Calculated properties

1. AlGa (Pm), neutral Al vacancy defect (Vac_Al) (next to 8 Al and 4 Ga), gallium-rich, 32 atoms/cell: PET-OMat-S (machine-learned potential) energy of formation 0.5 eV
2. MgSnAs2 (R3m), (11-20) surface, 4.3 Å film: DFT (PBEsol) mean nearest-neighbour distance 2.530 Å, geometric slab thickness excluding atomic radii 3.004 Å, shortest interatomic contact 2.504 Å
3. Ag2Li3 (P4/mmm), (110) surface plane, t_film = 6.7 Å: DFT (PBEsol) (remark: doubtful) electronic DOS in a window of about ±0.2 eV centered on the Fermi energy 0.366 states/eV per atom
4. O5Ta2 (Cmmm), N at the O position (N_O) (site 2 of 3), x_N = 20%: r2SCAN+rVV10 total magnetic moment per cell 0.945 μB, maximum atom-resolved spin moment 0.514 μB
5. Na2CuAgCo4O8 (P-1): DFT (r2SCAN) E_f -1.2 eV atom⁻¹
6. BCsNa2O3 (Pmmn), (100) surface plane, t_film = 14.7 Å: HSE06@PBE E_vac − E_CBM 1.8 eV
7. Al7As8Ga (P-4m2): DFT (r2SCAN) lattice parameter along the a axis 8.028 Å, cell length c 5.677 Å
8. Cd4HgSe3Te2 (Cm): DFT (r2SCAN) mean Te–neighbor distance (4 nearest neighbors) 2.820 Å, mean Se–neighbor distance (4 nearest neighbors) 2.680 Å
9. S3SeSn2 (Pmn21), nanosheet, 1L: DFT-LDA E_f -0.4 eV atom⁻¹
10. Mo2S6W (Cm), nanosheet, 2-layer slab: hybrid DFT (HSE06) (remark: doubtful) E_vac − E_CBM 4.1 eV
11. CrNbP2W2 (P4mm), Hf at the Nb position (Hf_Nb), site fraction 1/4: DFT-LDA (remark: doubtful: it includes the strain energy of another functional's geometry) substitution energy E_sub 0.0 eV
12. Cd3Cu2O8Sn3 (C2): DFT (r2SCAN) lattice parameter along the a axis 7.903 Å, b 8.139 Å, cell length c 7.300 Å
13. Ge2Si3 (C2/m), (001) surface plane, H-terminated 10.6 Å slab: AM05 E_vac − E_CBM 3.5 eV
14. Ag3Ni2, thin film exposing the (100) face, approx. thickness 8 Å, Au instead of the outermost Ag: DFT (r2SCAN) net spin moment 0.2 μB/atom
15. BiBr3, nanosheet: DFT-LDA VBM depth below vacuum 7.6 eV
16. GeMg2O6Sn (R3): DFT (PBE) density 5.130 g cm⁻³, mean nearest-neighbour distance 1.977 Å, lattice parameter along the a axis 5.181 Å, cell length c 14.04 Å, mean Sn–neighbor distance (6 nearest neighbors) 2.094 Å, mean Ge–neighbor distance (6 nearest neighbors) 1.950 Å
17. Fe3Ge2Mo3 (Pmmm): DFT (PBEsol) (remark: doubtful: it includes the strain energy of another functional's geometry) E_f 0.0 eV atom⁻¹
18. tetragonal Pt2Si: DFT (PBE) (remark: doubtful: it includes the strain energy of another functional's geometry) E_f -0.7 eV atom⁻¹; vs lab value: formation enthalpy = -213 kJ/mol (298 K)
19. CoMn2NiP2 (P21/m), (010) surface plane, t_film = 6.8 Å: revPBE electronic DOS in a window of about ±0.2 eV centered on the Fermi energy 0.679 states/eV per atom, spin polarization near E_F -9.90 %, maximum atom-resolved spin moment 3.337 μB
20. CrSi2 (I4/mmm), Ta at the Cr position (Ta_Cr), site fraction 1/9: DFT (PBEsol) substitution energy E_sub 0.7 eV
21. KMgP (Cmme), Ba substituting for K, under -4.5% of biaxial strain in the (110) plane (on the ordered crystal's own axes), 1 in 8: DFT-LDA substitution energy E_sub 0.2 eV
22. O4SiSn (Cmmm), (010) surface plane, t_film = 9.7 Å: PBE+D3(BJ) (remark: doubtful: it includes the strain energy of another functional's geometry) γ_surf 1.5 J/m2
23. Sb4SSe3Te2 (Cm), sheet, 1 layer: r2SCAN+rVV10 cleaving energy 0.3 J/m2
24. Cd3ZnHgSeTe4 (C222): DFT (PBE) (remark: doubtful: it relaxed to a cell whose proportions differ from the given one's by over 8%) hole conductivity effective mass (directional harmonic mean) 0.072 mₑ, mixing enthalpy with respect to I-4m2 Cd3Hg2SeTe4 and I-4m2 Cd3Zn2SeTe4 0.319 meV atom⁻¹